First-principles data

## single gas-phase pair of neutral Zr and Cs atoms, lowest electronic state found, relative to the separated-atom limit
scalar-relativistic PBE0 results
remark: not checked against measurements
interatomic potential energy U(r) at r = 2.4 Å: 0.823 eV
interatomic potential energy U(r) at r = 2.6 Å: 0.068 eV
interatomic potential energy U(r) at r = 2.8 Å: -0.322 eV
interatomic potential energy U(r) at r = 3 Å: -0.563 eV

## gaseous CuF2, name: copper difluoride
ωB97X-D3(BJ) results
ZPE: 0.108 eV

## CoSi2 (cobalt disilicide) in Fm-3m, #225, freestanding 1.53 nm thick membrane with (111) surface orientation, made, 15 atomic layers thick, Si surface and Co subsurface layers 0.77 Å apart on each side before relaxation, [10-1] transport at 300 K, resolved by projection onto atom-centered spheres
DFT-r2SCAN results
fraction of the ballistic conductance carried by layer 7 from the top (Si): 1.7 %
fraction of the ballistic conductance carried by layer 8 from the top (Co): 13.8 %

## m-phase ZrO2 (P21/c) containing calcium at 3.12% and niobium at 6.25% of all cations, σ = 0, single SQS configuration, Zr29Nb2CaO64
DFT (LDA) results
remark: not checked against measurements
mean optical dielectric constant: 5.38

## nitrided SiO2 on Si0.75Ge0.25(110) strained to Si, Si atom (bonded to 3 Si at 2.35 to 2.36 Å and 1 Ge at 2.38 Å; 8.7 Å into the Si0.75Ge0.25 from the interface) in a stack
HSE06 ΔSCF results
remark: atoms' shifts narrowly missed their lab check; one small model of the interface; the frozen core made Si's shifts 12% too large in test molecules
Si 2p binding energy shift relative to the average inside the Si0.75Ge0.25 layer: 0.03 eV

## rutile TiO2 supercell (8 formula units) containing 1 interstitial H plus 1 Dy substituting for Ti, most stable of the configurations tested, unstressed P1 structure, axes as in ideal rutile with a ≤ b
r2SCAN+rVV10 results
remark: not checked against measurements
unit-cell dimension a: 4.634 Å
lattice constant b: 4.753 Å
c: 3.027 Å
V per formula unit: 33.29 Å3
largest departure of a unit-cell angle from 90°: 3.1 deg

## amorphous In-Ga-Zn oxide (In:Ga:Zn = 1:3:6), O atom (neighbours Ga at 1.83 Å (which has 3 O), Zn at 2.04 Å (4 O), Zn at 2.12 Å (4 O), Zn at 2.21 Å (3 O); 2.49 Å from the defect) at an O vacancy (charge 0; the missing O was bonded to 1 Ga and 3 Zn; nearest metals Zn at 1.4 Å, Zn at 1.6 Å, Zn at 2.0 Å, Ga at 2.5 Å and Zn at 2.9 Å), 1 eV broadening, energy scale calibrated to ZnO's measured peak
LAK with a full core hole on r2SCAN geometries results
remark: such values missed their lab check; a learned potential made the glass
O K-edge onset energy (σ = 0.25 Mb): 531.20 eV
center of gravity of the O K-edge absorption from 528 to 548 eV: 538.37 eV
O K-edge NEXAFS peak position (1st of 4): 533.4 eV
E_peak (O K-edge XAS, 2nd of 4 peaks): 537.0 eV
photon energy at the 3rd of 4 O K-edge absorption maxima: 539.7 eV
energy position of peak 4 of 4 in the O K-edge X-ray absorption near-edge structure: 545.4 eV

## diamond cubic Si in Fd-3m, interstitial Fe, charge 0, spin 1, about Td symmetry, nucleus: Si with 4 Si at 2.34 to 2.36 Å, 4.74 Å from the atom with the most spin, mean of 4 alike
DFT-HSE06 results
remark: the isotropic part lacks core polarization
Fermi-contact hyperfine coupling a for silicon-29: 5.55 MHz
anisotropic HF interaction constant b for ²⁹Si (defined by A∥ = a + 2b): -0.46 MHz

## gaseous HfMe, name: methylhafnium
CCSD(T)//ωB97X-D3(BJ) results
remark: not checked against measurements
vertical ionisation energy (VIE): 6.51 eV
adiabatic ionisation energy: 6.47 eV
vertical electron affinity EA_v: 0.08 eV

## amorphous HfO2 with 6.7 OH/nm², reaction Hf(NMe2)4 → HfC8H24N4(H)* (in which the surface's O-H bond parts, with what it took from the surface in brackets; Hf(NMe2)4 = tetrakis(dimethylamido)hafnium) at a full inhibitor layer of aniline (bound by aniline + OH* → C6H6N* + H2O; 4.2 per nm²), less one molecule per cell,, supercell area of 1.19 nm²
HSE06-D3(BJ)//r2SCAN+rVV10 results
remark: not checked against measurements; one patch of a glass that a learned potential made
ΔEr for forming the adsorbed products from the non-interacting reactants: -1.24 eV

## pristine Ir(111), S atom (bonded to 4 F, and to Ir of the surface) of intact adsorbed SF4, adsorbed at a surface density of 0.98 × 10¹⁴ per cm²
r2SCAN ΔSCF on r2SCAN+rVV10 geometries results
remark: not checked against measurements; at best metastable, as a reacted form is lower
ΔEB(S 2p3/2) relative to S bound to 4 F in SF4(g), with the adsorbate-free work function φ added to the Fermi-referenced EB: -3.43 eV
sulfur 2p3/2 chemical shift (initial-state part, relative to sulfur bonded to 4 F in SF4 vapour, after adding the work function of the surface without adsorbates): 0.92 eV
screening contribution to the S 2p3/2 binding energy shift with respect to S bound to 4 F in gaseous SF4, with the work function of the adsorbate-free surface added: -4.35 eV

## amorphous InGaZnO4 with 6.9 OH/nm², band of the bend of OH bonded to Ga (the higher in wavenumber of 2 such; one mode per cell), simulation cell of 1.2 nm²
DFT-PBEsol results
remark: not checked against measurements; one small patch, and a learned potential made the glass; rough, from few k-points
absolute IR intensity A per cell (E ∥ surface, both directions summed): 92 km/mol

## O-site N dopant in amorphous InGaZnO (In/Ga/Zn = 1/4/1), at the oxygen position bound to gallium at 1.82, 2.03 and 2.18 Å and to indium at 2.34 Å before defect formation
DFT-r2SCAN results
remark: a learned potential made the glass; not checked against measurements, and a related check on crystals missed; a single hole may be bound too weakly; one site in one model
effective correlation energy U: 0.16 eV

## model native oxide of Cu: Cu2O(100), bridging OH coverage 5.6 per nm², reaction O-H* + RuCp2 → O-Ru(C5H5)* + CpH (RuCp2 = bis(cyclopentadienyl)ruthenium), 1.43 nm² supercell, gas pressure 10 Pa
transition-state theory on HSE06-D3(BJ)//r2SCAN+rVV10 results
remark: r2SCAN+rVV10 missed its lab check on sticking probabilities; with estimated vibrations
common logarithm of the net per-site reaction rate in s⁻¹ at 150 °C, competition from other reactions ignored: -16.5
common logarithm of the net per-site reaction rate in s⁻¹ at 250 °C, competition from other reactions ignored: -13.2
common logarithm of the net per-site reaction rate in s⁻¹ at 350 °C, competition from other reactions ignored: -11.0
common logarithm of the net per-site reaction rate in s⁻¹ at 450 °C, competition from other reactions ignored: -9.4

## C (carbon) in P63/mmc, #194, graphitic phase, under uniaxial tensile stress along [0001]
rev-vdW-DF2 results
true stress at 15% tensile strain: 2.21 GPa
true stress at 17.5% tensile strain: 2.20 GPa
true stress at 20% tensile strain: 2.15 GPa
true stress at 22.5% tensile strain: 2.07 GPa

## near-interface O dangling bond back-bonded to two Hf for amorphous HfO2 on monolayer WSe2, 1.5 Å into the amorphous HfO2 from interface 1, total charge 0, reaction: O-H + H′2 → O-H′ + HH′
RPBE results
remark: one path at one site in one model; not checked against measurements
barrier for the forward reaction: 3.51 eV
Ea,rev: 3.46 eV
EFS − EIS: 0.05 eV